DFT results

According to r²SCAN, RbPt₄O₈ (R3̄m) has a total magnetic moment per atom of 0.08 μ_B/atom.

At the r2SCAN+U level, Tl2Ba2CaCu2O8 (I4/mmm) shows a total magnetic moment per atom of 0.00 μ_B/atom.

According to r²SCAN, Fr₂LiPd₃F₁₂ (R3̄m) has a total magnetic moment per atom of 0.06 μ_B/atom.

According to r²SCAN, MgFeIr₂ (Fm3̄m) has a total magnetic moment per atom of 1.04 μ_B/atom.

At the r²SCAN level, infinite-layer barium cuprate shows a total magnetic moment per atom of 0.00 μ_B/atom.

At the r²SCAN level, Mn3Al4 (C2/m) shows a total magnetic moment per atom of 0.00 μ_B/atom.

According to r²SCAN, Mn3Pd4Ge (I4/mmm) has a total magnetic moment per atom of 0.57 μ_B/atom.

According to r²SCAN, Y6ScIn2 (C2/m) has a total magnetic moment per atom of 0.00 μ_B/atom.